{"compound": "P-6m2 MoP(10-10)/Pmmn Cu₃Ge(100) junction", "method": "r2SCAN+rVV10", "work of separation [J/m²]": 1.86, "shortest distance across [Å]": 2.21, "contact potential [eV]": 0.501}
{"compound": "C2/c LaNbO4(010) on I41/amd HfSiO4(110)", "method": "r2SCAN+rVV10", "work of separation [J/m²]": 0.998, "shortest distance across [Å]": 2.03, "interface dipole [eV]": -0.717}
{"compound": "F-43m AlAs(110)/R-3m CuGaO₂(01-12) junction", "method": "r2SCAN+rVV10", "work of separation [J/m²]": 0.816, "shortest distance across [Å]": 1.79, "interface dipole [eV]": 0.381}
{"compound": "R-3m Sb₂Te₃(0001)/Fm-3m Xe(111) junction", "method": "r2SCAN+rVV10", "work of separation [J/m²]": 0.168, "shortest distance across [Å]": 4.38, "interface dipole [eV]": 0.128}
{"compound": "C2/m NbAs₂(001)/C2/m CuAl(10-1) junction", "method": "r2SCAN+rVV10", "work of separation [J/m²]": 2.65, "shortest distance across [Å]": 2.39, "contact potential [eV]": -0.476}
{"compound": "Fm-3m Cu(100) on Immm Rb2PtS2(001)", "method": "r2SCAN+rVV10", "remark": "this method failed a lab check: work of separation", "work of separation [J/m²]": 0.506}
{"compound": "Fm-3m Pt(111)/P4/mmm TiAlN₂(110) [rock salt (100)] junction, coincidence cell 4", "method": "r2SCAN+rVV10", "work of separation [J/m²]": 3.32, "shortest distance across [Å]": 2.39, "contact potential [eV]": 3.29}
{"compound": "C2/m MgV₂O₆(001)/R-3c Al₂O₃(01-12) junction", "method": "r2SCAN+rVV10", "work of separation [J/m²]": 1.33, "shortest distance across [Å]": 1.81, "interface dipole [eV]": -0.798}
{"compound": "Pnma Ca₂Si(001)/P2₁/c TaON(100) junction", "method": "r2SCAN+rVV10", "work of separation [J/m²]": 1.41, "shortest distance across [Å]": 1.79, "interface dipole [eV]": -2.91}
{"compound": "Pnnm Pd₂B(010)/Fm-3m Cu(100) junction, coincidence cell 2", "method": "r2SCAN+rVV10", "work of separation [J/m²]": 2.76, "shortest distance across [Å]": 2.43, "contact potential [eV]": -0.0519}
{"compound": "R-3m SrSn₂As₂(0001)/P6₃/mmc WSe₂(0001) junction", "method": "r2SCAN+rVV10", "remark": "this method failed a lab check: work of separation", "work of separation [J/m²]": 0.284}
{"compound": "I-42d SiO₂(001)/I-42m Ag₂BaGeS₄(001) junction", "method": "r2SCAN+rVV10", "work of separation [J/m²]": 1.44, "shortest distance across [Å]": 2.17, "interface dipole [eV]": 4.57}
{"compound": "Fm-3m Al(111) on P63/mcm Y5Si3(0001)", "method": "r2SCAN+rVV10", "work of separation [J/m²]": 1.93, "shortest distance across [Å]": 2.56, "contact potential [eV]": 1.67}
{"compound": "P-3m1 Ta₂C(01-11)/Amm2 BaTiO₃(010) junction", "method": "r2SCAN+rVV10", "remark": "this method failed a lab check: work of separation", "work of separation [J/m²]": 2.27}
{"compound": "F-43m AlAs(110)/I-42m Cu₂CdSnS₄(103) junction, coincidence cell 3", "method": "r2SCAN+rVV10", "work of separation [J/m²]": 0.956, "shortest distance across [Å]": 2.27, "interface dipole [eV]": 0.377}
{"compound": "P6/mmm Li3N(10-10) on P63/mmc MoTe2(0001)", "method": "r2SCAN+rVV10", "work of separation [J/m²]": 0.429, "shortest distance across [Å]": 2.86, "interface dipole [eV]": -1.55}
{"compound": "R-3c PrAlO₃(11-20)/F-43m CdSe(110) junction", "method": "r2SCAN+rVV10", "work of separation [J/m²]": 0.784, "shortest distance across [Å]": 2.22, "interface dipole [eV]": -0.225}
{"compound": "F-43m NbFeSb(110)/F-43m InP(110) junction", "method": "r2SCAN+rVV10", "work of separation [J/m²]": 2.51, "shortest distance across [Å]": 2.21, "interface dipole [eV]": -0.0969}
{"compound": "P6₃mc ZnO(11-20)/R-3 MgTiO₃(01-12) junction", "method": "r2SCAN+rVV10", "work of separation [J/m²]": 2.36, "shortest distance across [Å]": 1.94, "interface dipole [eV]": 0.161}
{"compound": "I4/mmm In(110)/F-43m ZnS(110) junction, coincidence cell 2", "method": "r2SCAN+rVV10", "remark": "this method failed a lab check: work of separation", "work of separation [J/m²]": 0.494}
{"compound": "Ni(111)/Sb₂O₃(100) stack", "method": "r2SCAN+rVV10", "remark": "this method failed a lab check: a work of adhesion's change between two substrates", "work of separation [J/m²]": 0.780, "work of adhesion (at most twice the metal's surface energy) [J/m²]": 0.779, "contact angle [degrees]": 133}
{"compound": "I4/mcm W₅Si₃(100)/Fm-3m PbSe(100) junction", "method": "r2SCAN+rVV10", "remark": "this method failed a lab check: work of separation", "work of separation [J/m²]": 1.49}
{"compound": "P63/mmc Re(0001) on R-3c NdAlO3(10-14), fit 3", "method": "r2SCAN+rVV10", "remark": "this method failed a lab check: work of separation", "work of separation [J/m²]": 1.53}
{"compound": "NiAl(110)/LaAlO₃(10−10) stack", "method": "r2SCAN+rVV10", "remark": "this method failed a lab check: a work of adhesion's change between two substrates", "work of separation [J/m²]": 0.920, "work of adhesion (at most twice the metal's surface energy) [J/m²]": 0.920, "contact angle [degrees]": 123}